First-principles data

Within one-shot HSE06 on r2SCAN+rVV10 orbitals and geometries, a free-standing (101) film of 5 cation layers cut from monoclinic (P21/c) HfO2 (bare) (remark: not checked against measurements) is found to have a surface energy (mean of both faces) of 1.67 J/m² and an energy relative to the bulk monoclinic (P21/c) phase of 850.5 meV per cation.

Within PBEsol on r2SCAN+rVV10 geometries, a free-standing Hf0.5Zr0.5O2 slab (parent phase: monoclinic P21/c, orientation: (011), cation layers: 5) (Hf and Zr in alternate planes, bare) (remark: not checked against measurements) is found to have a surface energy (mean of both faces) of 1.70 J/m², an energy relative to the bulk monoclinic (P21/c) phase of 799.4 meV per cation and a magnitude of the difference between its faces' vacuum levels of 0.38 eV.

a free-standing (100) film of 6 cation layers cut from antipolar orthorhombic (Pbca) ZrO2 (indexed on a 10.1 × 5.3 × 5.1 Å cell, with 2 × (O added as a peroxide) on each face per 27 Å² cell) was studied in one-shot HSE06 on r2SCAN+rVV10 orbitals and geometries (remark: not checked against measurements), where its surface energy (mean of both faces, relative to the crystal and free O2 at 0 K) equals 2.09 J/m², its energy relative to the bulk monoclinic (P21/c) phase and free O2 at 0 K equals 637.3 meV per cation, its energy of the crystal that it was cut from relative to the bulk monoclinic (P21/c) phase equals 54.5 meV per cation, its energy change from the bare film (per O added as a peroxide, taking up O2, negative if favorable) equals 0.283 eV and its change in ionisation energy from the bare film (from the bulk band edge, mean of both faces) equals 1.67 eV.